Simulation summary

With DFT (PBE), we obtain for TaSc3O7 in C222_1 ((001)-plane biaxial strain: +2%) (remark: doubtful) a directionally averaged hole effective mass (harmonic mean) of 1.584 m_e.

Calculations on Ca4P2O in I4/mmm (+0.75% biaxial strain in the (110) plane) with DFT (PBE) yield a directionally averaged hole effective mass (harmonic mean) of 0.538 m_e.

Calculations on SnSi3C4 in Amm2 (ε = +1.6% along [100], all other strain components zero) with DFT (PBE) yield a directionally averaged hole effective mass (harmonic mean) of 0.454 m_e.

With PBE+D3(BJ), we obtain for silicon carbide (SiC) in P3m1 ((10-10)-plane biaxial strain: +3%) a directionally averaged hole effective mass (harmonic mean) of 0.573 m_e. Experimentally, unstrained SiC (6H, P63mc) has a hole mass of 1 m_e.

Calculations on AlGa4P5 in R3m (shear strain of +6.75% between the [11-20] and [1-100] directions) with DFT (PBEsol) yield a directionally averaged hole effective mass (harmonic mean) of 0.235 m_e, a strain-induced change in total energy of 16.09 meV per atom and a τ_shear of 3.770 GPa.

With PBE+D3, we obtain for CuLaSTe in P2_1/c ((010)-plane biaxial strain: +1.5%) a directionally averaged hole effective mass (harmonic mean) of 0.420 m_e, a strain-induced change in total energy of 3.729 meV per atom and an average in-plane normal stress (+ tensile, − compressive) of 1.663 GPa.

With DFT (PBEsol), we obtain for MgCdHF3 in Cmcm (remark: doubtful) a directionally averaged hole effective mass (harmonic mean) of 2.291 m_e.

With TPSS, we obtain for ZnCd2MgSe4 in Cm a directionally averaged hole effective mass (harmonic mean) of 0.298 m_e.

With DFT (PBEsol), we obtain for AlInZn2O5 in P6_3/mmc a directionally averaged hole effective mass (harmonic mean) of 1.253 m_e, a G_VRH of 55.72 GPa, a Hill-averaged Young's modulus of 150.6 GPa, an elastic constant C11 of 242.8 GPa and an elastic constant C12 of 134.6 GPa.

With AM05, we obtain for scandium tantalate (ScTaO4) in I-4m2 (ε = +3% along [100], all other strain components zero) a directionally averaged hole effective mass (harmonic mean) of 3.024 m_e, a strain-induced change in total energy of 13.45 meV per atom and an axial stress under uniaxial loading (tensile positive) of 10.40 GPa.

Calculations on a sheet of Bi2Te2Se (in-plane εxx = εyy = +0.75%) with DFT (LDA) yield a directionally averaged hole effective mass (harmonic mean) of 0.527 m_e, a strain-induced change in total energy of 0.631 meV per atom and a mean in-plane 2D stress (positive = tensile) of 0.594 N/m.

With DFT (PBE), we obtain for HfZrTi2O8 in Cm (remark: doubtful) a directionally averaged hole effective mass (harmonic mean) of 4.773 m_e.

Calculations on Sc3InO6 in Cm ((010)-plane biaxial strain: +3.6%) with DFT (PBE) (remark: doubtful) yield a directionally averaged hole effective mass (harmonic mean) of 3.407 m_e.

Calculations on magnesium hafnate (MgHfO3) in P4mm (lattice fixed to that of MgTiO3) with SCAN (remark: doubtful) yield a directionally averaged hole effective mass (harmonic mean) of 1.376 m_e.

With GLLB-SC, we obtain for tetragonal PTO in P4mm a directionally averaged hole effective mass (harmonic mean) of 0.550 m_e.

Calculations on InY2AlN4 in P3m1 (+0.5% biaxial strain in the (0001) plane) with DFT (PBEsol) (remark: doubtful) yield a directionally averaged hole effective mass (harmonic mean) of 1.868 m_e.